Computed values

Within DFT (PBEsol), Gd,Nb-codoped polar orthorhombic HfO$_2$ (Pca2₁) with 6.25% Gd and 6.25% Nb on the cation sites (stress-free, one quasi-random Hf28Gd2Nb2O64 cell, uniform polarization reversal through the tetragonal structure) (remark: the same calculation in r2SCAN+rVV10 missed its lab check; probably an upper bound; real films switch at far lower fields) is found to have an intrinsic coercive field from the path's steepest slope (forward) of 13.9 MV/cm and an intrinsic coercive field from the path's steepest slope (backward) of 15.4 MV/cm.

Within LAK on r2SCAN geometries, a Zn atom (with a share of the trapped electrons; neighbours O at 1.91 and 2.03 Å; nearest metal Ga at 2.50 Å; 1.75 Å from the defect) at an O vacancy (charge 0; the missing O was bonded to 1 Ga and 3 Zn; nearest metals Zn at 1.7 Å, Ga at 1.8 Å, Zn at 2.2 Å, Zn at 3.3 Å and Zn at 3.5 Å) in a-InGaZnO$_4$ (low density, 5.53 g/cc) (remark: such values missed their lab check; a learned potential made the glass) is found to have a quadrupole coupling C_Q of ⁶⁷Zn of 39.0 MHz and a field-gradient asymmetry η of 0.62.

the reactant complex of the gas-phase protolysis NiCp2 + HCOOH → Ni(HCOO)Cp + CpH (triplet) was studied in ωB97X-D3(BJ), where its H-C distance (bond that the reaction forms) equals 2.65 Å and its H-C Mayer bond order (bond that the reaction forms) equals 0.00.

Within DFT (PBEsol), the band of the bend of SiH bonded to three Si (4 modes per cell) at the reacting site before the step GeH3* → GeH* + H2(g) (at two bonded surface atoms (Si-GeH3 and Si-H)) on H-terminated Si(110) (apart from the reaction site) (1.3 nm² cell) is found to have a harmonic wavenumber (intensity-weighted mean) of 593 cm-1.

Within r2SCAN meta-GGA, silicon-doped wurtzite Al$_{0.75}$Sc$_{0.25}$N (6.25% of the cation sites) with 2.08% compensating cation vacancies ((0001) film at +2% biaxial strain, one quasi-random Al32Sc12Si3N48 cell) (remark: the same calculation in r2SCAN+rVV10 missed its lab check) is found to have an optical permittivity perpendicular to c of 4.82 and an optical permittivity along c of 5.04.

The reaction [C5H7O2]* + Ru(PhEt)(Et-chd) → [C5H7O2]Ru(PhEt)* + Et-chd (Ru(PhEt)(Et-chd) = (1-ethyl-1,4-cyclohexadiene)(ethylbenzene)ruthenium) at a full inhibitor layer of acetylacetone (enol) (bound by Hacac → C5H7O2* + ½ H2; 3.4 per nm²) on bare TiN(100) surface (1.78 nm² cell, gas at 10 Pa) was studied in transition-state theory on r2SCAN+rVV10 (remark: not checked against measurements; from a constrained structure, not a true saddle; the final products' energy is unknown; with estimated vibrations), where its log10 of the net rate per site in s⁻¹, ignoring competing reactions (150 °C) equals -55.2, its log10 of the net rate per site in s⁻¹, ignoring competing reactions (250 °C) equals -44.9 and its log10 of the net rate per site in s⁻¹, ignoring competing reactions (350 °C) equals -37.9.

the conversion of surface-bound Zn(C$_2$H$_5$) and MoO$_2$I$_2$ into surface-bound Zn(C$_2$H$_5$)I and MoO$_2$I on Mo(110) was studied in harmonic transition-state theory on RPBE//rev-vdW-DF2 (remark: close to its periodic image, so may depend on the cell's size; no saddle, and the path may rise further; a reactant or product has no intact minimum), where its log10 of the forward rate constant in s⁻¹ (200 °C, per site at unit coverages) equals 2.9, its log10 of the forward rate constant in s⁻¹ (300 °C, per site at unit coverages) equals 4.5 and its log10 of the forward rate constant in s⁻¹ (400 °C, per site at unit coverages) equals 5.6.

Within r2SCAN-D4/SMD//B3LYP-D4, breaking of the Si–O bond in the SiO$_2$ model compound SiF$_3$-OSiH$_3$ by HF combined with H$_3$PO$_4$ under aqueous conditions (3 further explicit waters, etchant at 1 mol/L, its parts already together, associative path) (remark: this method missed its lab check) is found to have a Gibbs energy barrier at 25 °C (largest rise from the reactants or any minimum reached first) of 34.8 kJ/mol and a log10 of the Eyring rate per bond in s⁻¹ (25 °C, 1 mol/L of preassociated etchant) of 6.7.

aqueous complex formation ([Ru(H$_2$O)$_6$]^2+ + NO$_3$^- = [Ru(NO$_3$)(H$_2$O)$_5$]^+ + H$_2$O) (ligand, in any protonation state: nitrate) was studied in ωB97M-V/SMD//B3LYP-D4 with 12 explicit outer waters plus a DLPNO-CCSD(T) correction found without them (remark: the same calculation in ωB97M-V/SMD missed its lab check; the method's mean absolute error on like measurements is 2.3 log units; a structure keeps a stray imaginary mode), where its log10 of the binding constant at 25 °C equals 4.1.

Within scalar-relativistic PBE0, an isolated V⁰–Au⁰ atom pair (lowest electronic state found, relative to the separate atoms) (remark: not checked against measurements) is found to have an interaction energy (0.3 Å apart) of 10103.0 eV, an interaction energy (0.35 Å apart) of 6743.2 eV, an interaction energy (0.4 Å apart) of 4602.6 eV, an interaction energy (0.45 Å apart) of 3233.3 eV, an interaction energy (0.5 Å apart) of 2338.3 eV and an interaction energy (0.6 Å apart) of 1292.3 eV.

the fragmentation of an isolated Si$_2$HCl$_5$ molecule into SiCl$_3$⁻ and SiHCl$_2$ upon electron attachment (parent molecule: pentachlorodisilane) was studied in B2GP-PLYP-D3(BJ)//ωB97X-D3(BJ) (remark: not checked against measurements), where its thermochemical threshold energy at 0 K equals 0.42 eV.

Within HSE06 on r2SCAN geometries, a Zn atom (bonded to 4 O at 1.92 to 2.32 Å) in amorphous Ga-Zn-O with Ga:Zn = 1:1 (defect-free, quenched sample 2) (remark: such values missed their lab check; a learned potential made the glass) is found to have a quadrupole coupling C_Q of ⁶⁷Zn of 38.2 MHz.